First-principles data

Task: estimate the ωB97M-V//r2SCAN+rVV10 result for the reaction Hf(NEtMe)4 → HfC12H32N4(H)* (in which the surface's O-H bond parts, with what it took from the surface in brackets; Hf(NEtMe)4 = tetrakis(ethylmethylamido)hafnium) at a full inhibitor layer of ethanol (bound by EtOH + OH* → C2H5O* + H2O; 5.9 per nm²), less one molecule per cell, on amorphous HfO$_2$ with 6.7×10¹⁴ OH/cm² (A = 1.19 nm² per cell) (remark: not checked against measurements; an unconfirmed saddle; one patch of a glass that a learned potential made).
Answer: ΔE‡ relative to the separated reactants -0.34 eV and transition-state energy difference between the inhibited and uninhibited surfaces (inhibited − uninhibited, each at its best site) 1.31 eV

Q: What does rev-vdW-DF2//r2SCAN+rVV10 give for the reaction Al(iBu)3 → Al(iBu)2* + iBu* (Al(iBu)3 = triisobutylaluminium) at a full inhibitor layer of (dimethylamino)trimethylsilane (bound by SiMe3(NMe2) → SiC5H14N* + ½ H2; 1.9 per nm²), less one molecule per cell, on clean Ru(0001) (A = 1.57 nm² per cell) (remark: not checked against measurements; from a constrained structure, not a true saddle)?
A: The ΔE‡ relative to the separated reactants is -1.97 eV.